| Compound | Space group | Case | Theory | Remark | Result |
|---|---|---|---|---|---|
| AlAuNi$_2$Sb$_2$ | R3m, No. 160 | (11$\bar{2}$0) surface, 6.2 Å thick film | DFT-LDA | doubtful: it includes the strain energy of another functional's geometry | surface formation energy 1.28 J/m² |
| NiMn | R-3m | (10-10) surface, 6.3 Å film | r²SCAN | doubtful | electronic density of states near the Fermi level (within about 0.2 eV) 1.556 states/eV per atom |
| Pb₄TeSSe₂(110) surface | P4mm | thickness t = 12.3 Å | r²SCAN | - | ionization potential (IP) 4.47 eV |
| HfIn$_2$SiO$_7$ | Cm, No. 8 | - | GGA-PBE | doubtful | directionally averaged hole effective mass (harmonic mean) 3.094 m0 |
| Hf2CN | R-3m | W substituting for Hf, 1 in 14 | PET-OMAD-S (machine-learned potential) | - | substitution energy 2.97 eV |
| zincblende cadmium monoxide | - | (110) surface, 3.6 Å thick film | GGA-PBEsol | - | EA 4.78 eV |
| silver aluminium oxide | C2/m, No. 12 | - | GGA-PBEsol | - | calculated density 6.672 g/cm^3; nearest-neighbor distance averaged over all atoms 2.079 Å; mean separation ⟨d⟩ between silver and its 6 closest neighbors 2.558 Å |
| W$_3$Ge$_2$Si$_4$ | C2/m, No. 12 | - | PET-OMat-S (machine-learned potential) | - | B$_0$ 195 GPa |
| GaIn$_4$P$_2$As$_3$ | R3m, No. 160 | - | GGA-PBEsol | - | B$_0$ 61 GPa |
| BiInNi$_2$ | Pmn2$_1$, No. 31 | - | PET-OMat-S (machine-learned potential) | - | softest optical mode frequency at q = 0 (negative if unstable) 67.31 cm⁻¹ |
| FeB4 | Pnnm | (010) surface, 7.9 Å film | DFT-LDA | doubtful | work function 6.06 eV |
| elemental tantalum | - | (111)-oriented film, about 13 Å thick, with gold in place of the outermost tantalum | GGA-PBEsol | - | nearest-neighbor distance averaged over all atoms 2.750 Å; thickness excluding van der Waals radii 11.77 Å; substituent–host NN distance in the slab 2.617 Å |
| WMoPbBaO$_8$ | I$\bar{4}$, No. 82 | - | GW (G₀W₀@PBE) | - | computed energy gap 5.33 eV |
| Si$_4$C$_3$Ge | P$\bar{4}$3m, No. 215 | $\mathrm{Si_{i}}$[0] center, pure-element reservoirs, 64-atom supercell | PET-MAD-S 1.6 (machine-learned potential) | - | formation enthalpy 3.54 eV |
| In$_3$ScO$_6$ | R3, No. 146 | $\mathrm{Pb_{In}}$ center (site 3 of 3), 1/12 substitution | PET-OMat-S (machine-learned potential) | - | substitution energy 2.18 eV |
| orthorhombic germanium(II) sulfide | Pnma, No. 62 | 2D sheet, 1L | rev-vdW-DF2 | - | nearest-neighbor distance averaged over all atoms 2.415 Å; thickness excluding van der Waals radii 2.592 Å; lattice constant a 3.671 Å; unit-cell edge length b 4.330 Å |